Ru2Si (C2/m), (001) surface, 10.8 Å film by PBEsol => WF 4.76 eV
Ru2CoNiAl4 (I4/mmm), (100) surface, 4.2 Å film by HISS => WF 4.83 eV
Sc$_2$Cu$_2$Bi(1 0 1) (P4/mbm), film thickness 5.0 Å by HSE06 => WF 3.30 eV
Sr$_2$CoPtO$_6$(1 0 0) (I4/m), film thickness 7.9 Å by LDA => WF 5.33 eV
Au$_2$Ag$_6$Sb(0 1 0) (Immm), film thickness 17.4 Å by HSE06 => WF 3.97 eV
TaMo$_6$(0001) (R$\bar{3}$m), film thickness 19.1 Å by PBEsol => WF 4.13 eV
MnSb2 (Pa-3), (111) surface, 3.7 Å film by vdW-DF-cx (remark: doubtful) => WF 4.26 eV
Zr4Ag (I4/m), (110) surface, 15.1 Å film by TM => WF 3.43 eV
HfTi$_2$C(1 0 0) (Cmmm), film thickness 6.9 Å by r2SCAN+SOC => WF 4.13 eV
Mo$_2$ReSSe$_5$ (Cm), 2D slab, 2-layer by r2SCAN+SOC (remark: doubtful) => WF 4.09 eV
Zr$_2$VTe$_6$, 2D slab by r²SCAN (remark: doubtful) => WF 5.37 eV
TiNiSi-type MnCoGe(0 1 0), film thickness 7.4 Å by r²SCAN => WF 4.71 eV
NbRh(1 0 1) (P4/mmm), film thickness 9.1 Å by r²SCAN => WF 4.55 eV
TiPdIn(10$\bar{1}$0) (P6$_3$/mmc), film thickness 12.0 Å by PBEsol => WF 4.85 eV
Pt$_5$Cu$_4$(1 0 0) (I4/mmm), film thickness 16.1 Å by PBEsol => WF 4.98 eV
ZrAu2, (110) film, about 10 Å thick, with Pd for the outermost Au by PBEsol => WF 4.24 eV
TaNb$_2$W$_2$Mo, (100) thin film, roughly 10 angstroms thick, using the ordered phase's crystallographic axes, outermost molybdenum atoms replaced by cobalt by BLYP => WF 2.89 eV
Rh2PdZn3 (P4/mmm), (110) surface, 8.4 Å film by PBEsol => WF 4.84 eV
Ti$_3$Ga$_2$N(0 0 1) (P4$_1$32), film thickness 6.8 Å by r²SCAN => WF 3.75 eV
Ti$_2$IrSi$_2$(0 1 0) (C2/m), film thickness 5.8 Å by PBEsol => WF 4.52 eV
Hf$_2$Pt$_2$GaBi, (110) thin film, thickness of about 9 Å, with substitution of the outermost Bi by P by r²SCAN => WF 4.20 eV
ZrIrAs(1 0 0) (Imm2), film thickness 4.1 Å by r2SCAN+rVV10 => WF 4.41 eV
TiAl$_5$(0 1 0) (C2/m), film thickness 12.8 Å by PBEsol => WF 3.99 eV
monoclinic W2ReS6 (Cm), freestanding sheet, 2 layers thick by LDA => WF 4.22 eV
Zr$_3$InC(1 1 0) (C2/m), film thickness 8.4 Å by SG4 => WF 3.32 eV
Ag4SnSe5, (001) film, about 8 Å thick, with Ti for the outermost Sn by PBEsol => WF 5.69 eV
La$_2$Pd$_2$Sn, (100) thin film, roughly 12 angstroms thick, using the ordered phase's crystallographic axes, outermost lanthanum atoms replaced by lutetium by PBEsol => WF 3.47 eV
Hf$_3$N$_2$(10$\bar{1}$1) (R$\bar{3}$c), film thickness 4.6 Å by PBEsol => WF 3.20 eV
YSc3Ni4 (R-3m), (10-10) surface, 5.1 Å film by r2SCAN+rVV10 => WF 3.38 eV
MnPt$_2$Ni$_9$, (0001) thin film, parent-cubic {111} orientation, with a thickness of about 12 Å by HISS => WF 4.40 eV
Mg$_2$In$_7$(0001) (P$\bar{3}$1m), film thickness 14.6 Å by BEEF-vdW (remark: doubtful: the k-mesh, or the interpolation on it, may be too coarse) => WF 4.22 eV
TiNi$_2$Si$_3$(1 0 1) (I4/mmm), film thickness 7.3 Å by PBEsol => WF 4.59 eV